clean RuAl(110) surface, surface Ru atom (bonded to 6 Al and 4 Ru, and to N of the adsorbate; 0.1 Å above the adsorbate-free surface's top heavy atom; one of 2 alike) beside intact adsorbed benzotriazole, 1.00 nm⁻² coverage | RPBE ΔSCF on r2SCAN+rVV10 geometries (remark: its lab check passed, but had no case like this) | core-level Ru 3d5/2 binding-energy shift (relative to the substrate's own line) 0.15 eV